HSE06 hybrid DFT predicts that a neutral selenium vacancy defect (next to 2 Cd, 1 Mg and 1 Zn) in MgCdZnSe3 [Cm] (36-atom cell) has a theoretical maximum gap around the Fermi energy of 2.364 eV and a theoretical E_LUMO − E_HOMO of 2.364 eV.

r2SCAN meta-GGA gives a (110)-oriented film of LaCu2SnSb (about 9 Å thick ({100} on the underlying tetragonal axes), with Zn for the outermost Cu) an electronic DOS in a window of about ±0.2 eV centered on the Fermi energy of 0.217 states/eV per atom.

DFT (PBEsol) gives Co4ZnAl5 [P4/mmm] an electronic DOS in a window of about ±0.2 eV centered on the Fermi energy of 0.525 states/eV per atom, a shear modulus (VRH average) of 69.50 GPa, a Hill-averaged Young's modulus of 181.1 GPa, an elastic stiffness c11 of 250.2 GPa, an elastic stiffness c12 of 110.8 GPa and an elastic stiffness c13 of 134.3 GPa.

DFT (PBEsol) gives Mo4Rh2AlNi [P4/mmm] a theoretical E_gap of 0.00 eV.